DFT results

formula; symmetry; case; method; remark; result
gaseous CFBr3; -; name: tribromofluoromethane; B2GP-PLYP-D3(BJ)//ωB97X-D3(BJ); not checked against measurements; "adiabatic ionization energy (the cation is rearranged) 10.26 eV; vertical electron affinity 0.39 eV; adiabatic electron affinity 1.38 eV; anion vertical detachment energy 2.80 eV"
reaction Al(CH3CH(CH2)CH3)3Cl* → Al(CH3CH(CH2)CH3)2Cl* + CH3CH(CH2)CH3* on Al-terminated θ-CuAl2(001); -; -; optB88-vdW//rev-vdW-DF2; this method puts whole depositions too far uphill; reaction energy (each species adsorbed separately) -0.39 eV
In segregated at the Σ9 (114)[1-10] symmetric tilt grain boundary in bcc Mo; -; most favorable segregation site, 1 solute per 0.84 nm²; r²SCAN; -; "shortest In-Mo distance from the solute 2.82 Å; Bader charge of the In solute 0.14 e; Voronoi volume of the In solute 20.3 Å³"
GaN (wurtzite); -; (0001) film, +1% biaxial strain, lowest-barrier unconstrained switching path found, 48 f.u.; LDA; not checked against measurements; switching barrier 121.6 meV per formula unit
rocksalt MgO; -; B_i, 1E20 defects/cc, defect charge +3, free-carrier scattering off; PBEsol (partly with r2SCAN force constants) + T-matrix and Boltzmann transport; "the same calculation in r2SCAN missed its lab check on dopants that give free carriers; the defect's scattering is probably a little low"; "reduction of the lattice thermal conductivity at 300 K 35 %; added thermal resistivity at 300 K 10 m K/kW"
wurtzite AlN with Mg on 33.3% of the cation sites and V on 16.7% of the cation sites; -; stress-free, one quasi-random Al24Mg16V8N48 cell; r2SCAN+rVV10; -; "volume per cation site 22.40 Å³; c/a ratio 1.561; mean internal parameter u 0.3876"
Cu(111) (clean surface); -; ordered monolayer of the carboxylic acid C13H26O2 (R-COOH → RCOO* + ½ H2, R = dodecyl), 3.64 molecules/nm², 1 per cell; BEEF-vdW on rev-vdW-DF2 geometries; not checked against measurements; "reaction energy per molecule (from the uncoated surface and the gas, negative if favourable) -1.22 eV; work function of the uncoated surface 4.99 eV"
amorphous In-Zn-O with In:Zn = 1:1; -; "O atom (bonded to 2 In and 2 Zn; 2.84 Å from the defect) at an O vacancy holding one H (charge +1; as H on metal; the missing O was bonded to 1 In and 3 Zn; nearest metals Zn at 1.9 Å, In at 1.9 Å, Zn at 2.1 Å, Zn at 2.6 Å and Zn at 3.3 Å)"; r²SCAN; "not checked against measurements; a learned potential made the glass; without the cell's charged background, about 0.2 eV higher per unit of positive charge; with the core hole its sign may differ"; "initial-state O 1s binding-energy shift (relative to its element's mean in the defect-free film) -0.04 eV; initial-state O 1s binding-energy shift (relative to the same atom without the defect) 0.03 eV"
amorphous multicomponent oxide with In, Ga and Zn cations in a mole ratio of 3:1:2; -; "In atom (bonded to 5 O and 1 H; to 6 O without the defect; 1.94 Å from the defect) at an O vacancy holding one H (charge +1; as H on metal; the missing O was bonded to 3 In and 1 Zn; nearest metals Zn at 2.0 Å, In at 2.2 Å, In at 2.5 Å, In at 2.5 Å and In at 3.6 Å)"; r²SCAN; "not checked against measurements; a learned potential made the glass; without the cell's charged background, about 0.2 eV higher per unit of positive charge; with the core hole its sign may differ"; "initial-state In 1s binding-energy shift (relative to its element's mean in the defect-free film) -0.19 eV; initial-state In 1s binding-energy shift (relative to the same atom without the defect) 0.36 eV"
bare monoclinic HfO2(-111); -; C atom (bonded to 3 H and Al) of intact adsorbed AlMe2Cl, coverage 0.76 per nm²; PBEsol ΔSCF on r2SCAN+rVV10 geometries; its lab check passed, but had no case like this; core-level C 1s binding energy (from the vacuum level of the adsorbate-free surface, calibrated to one measured line) 288.56 eV
Ruddlesden-Popper Sr2TiO4; -; (001) film at +1% biaxial strain, space group I4/mmm, the ideal Ruddlesden-Popper cell's axes a ≤ b, single domain at 0 K and fixed strain; r2SCAN+rVV10 with PBEsol's Born charges and ε∞; this method missed its lab check; "mean static permittivity 90.0; static permittivity normal to the film 17.9; static permittivity along a 126; static permittivity along b 126; static permittivity along c 17.9"
Al3Ni; Pnma; r2SCAN structure, axes c < a < b; r2SCAN + Boltzmann transport with a constant mean free path; "this method missed its lab check; a component's sign depends on the scattering that is assumed"; "ordinary weak-field Hall coefficient at 295 K (negative if electron-like) (field along a) 6.73 ×10⁻¹⁰ m³/C; ordinary weak-field Hall coefficient at 295 K (negative if electron-like) (field along b) 1.92 ×10⁻¹⁰ m³/C; ordinary weak-field Hall coefficient at 295 K (negative if electron-like) (field along c) 3.29 ×10⁻¹⁰ m³/C; ordinary weak-field Hall coefficient at 295 K (negative if electron-like) (averaged over directions) 3.98 ×10⁻¹⁰ m³/C"
an O vacancy in amorphous Ga-Zn oxide (Ga:Zn = 1:1); -; 162-atom sample no. 1, Fermi level at the conduction band minimum, against ½O2; HSE06 (relaxed in HSE06); "a learned potential made the glass; not checked against measurements"; lowest formation energy plus long-range migration barrier (charge +2) 4.87 eV
amorphous Al2O3 with 7.2 OH per nm²; -; "MoO2Cl2 adsorbed on a full inhibitor layer of ethanethiol (bound by EtSH + OH* → C2H5S* + H2O; 4.5 per nm²), less one molecule per cell,, 1.11 nm² cell"; transition-state theory on ωB97M-V//r2SCAN+rVV10; "not checked against measurements; one patch of a glass that a learned potential made; the slab has a lower form; with estimated vibrations"; "Arrhenius activation energy of molecular desorption (400 °C) 1.15 eV; log10 of the rate constant of molecular desorption in s⁻¹ (250 °C) 7.1; log10 of the rate constant of molecular desorption in s⁻¹ (400 °C) 9.6; log10 of the rate constant of molecular desorption in s⁻¹ (550 °C) 11.1"
GaInZnO4; R3m; vanadium-for-gallium substitution; G0W0 from r2SCAN + r2SCAN relaxation energies; "less sure for a partly filled d or f shell; the host's gap may be too narrow; not converged with the cell's size; not checked against measurements"; transition level above valence band (+2/+1) 1.82 eV
Br adsorbed on clean Ru(0001), coverage 7.9 nm⁻²; -; removal of one surface atom as RuBr4(g), 0.76 nm² supercell; rev-vdW-DF2//r2SCAN+rVV10; "not checked against measurements; an upper bound"; removal energy (at the easiest site found, with any ligands taken from the surface) 8.04 eV
solid Ti(C15H28N3)(NMe2)3 (C15H28N3 has SMILES CN(C)C(=NC1CCCCC1)[N-]C1CCCCC1); -; molecular solid, P21/c, 4 f.u. per primitive cell; r2SCAN-D4//rev-vdW-DF2; "the same calculation in rev-vdW-DF2 missed its lab check on differences between like compounds; melting and decomposition are ignored; this method overstates metal-organics' vapor pressures, on average over tenfold"; "log10 of the vapor pressure in Pa (25 °C) -2.2; log10 of the vapor pressure in Pa (100 °C) 2.1; log10 of the vapor pressure in Pa (150 °C) 4.0; log10 of the vapor pressure in Pa (200 °C) 5.6; sublimation temperature at a vapor pressure of 1 Torr 375 K"
amorphous Si3N4 with NH2 and NH surface densities of 4.3 and 4.3 nm⁻², respectively; -; "N atom (bonded to H and 2 C, and to Si of the surface; donating an H bond to N) of intact adsorbed HNMe2, θ = 0.86 nm⁻²"; r2SCAN ΔSCF on r2SCAN+rVV10 geometries; "its lab check passed, but had no case like this; one small patch, and a learned potential made the glass; the surface is metastable, as it has a lower form"; "core-level N 1s binding energy (from the vacuum level of the adsorbate-free surface, calibrated to one measured line) 404.08 eV; core-level N 1s binding-energy shift (relative to the substrate's own line) 3.06 eV; initial-state part of the N 1s shift (relative to the substrate's own line) 2.46 eV; final-state (screening) part of the N 1s shift (relative to the substrate's own line) 0.60 eV"
reaction Al(C2H5)2(Cp)* → Al(C2H5)(Cp)* + C2H5* on Al/Rh-terminated RhAl(110); -; -; rev-vdW-DF2; -; "Al-C distance in the transition state (breaking bond) 3.37 Å; magnitude of the transition state's imaginary frequency (rigid slab) 81 cm-1; net Bader charge on the adsorbate in the transition state -0.15 e; zero-point correction to the forward barrier -0.05 eV"
gaseous Mn(O2CH)2; -; name: bis(formato)manganese; binary-encounter-Bethe (BEB) theory on Hartree-Fock orbitals with an ωB97M-V threshold; "not checked against measurements; Hartree-Fock's electronic state may differ from DFT's"; "total electron-impact ionization cross section at 100 eV 11.7 Å²; total electron-impact ionization cross section at 200 eV 10.4 Å²; total electron-impact ionization cross section at 500 eV 6.70 Å²; total electron-impact ionization cross section at 1000 eV 4.23 Å²"
the reaction SiHCl3* → SiHCl2* + Cl* on Si-terminated Mo5Si3(110); -; -; optB88-vdW//rev-vdW-DF2; the same calculation in rev-vdW-DF2 missed its lab check; "activation barrier from the adsorbed reactant 0.40 eV; energy of the transition state relative to the gas-phase reactant -0.07 eV"
wurtzite GaN with Sr on 16.7% of the cation sites and Ge on 16.7% of the cation sites; -; stress-free, one quasi-random Ga32Sr8Ge8N48 cell; r2SCAN+rVV10; -; "mean Born effective charge of N (perpendicular to c) -2.72 e; mean Born effective charge of N (along c) -2.79 e"
zincblende AlAs; -; Mg_i, Δμi = 0 for all elements, relative to the elemental phases; r2SCAN with HSE06 band edges; "a lower state may be missing; not checked against measurements"; "formation energy with Fermi level in mid gap 1.16 eV; most stable charge with Fermi level in mid gap 2 e"
InP; F-43m; intrinsic stacking fault on (111), with 2×10²⁰ free electrons per cm³; r²SCAN; not checked against measurements; fault energy 21.8 mJ/m²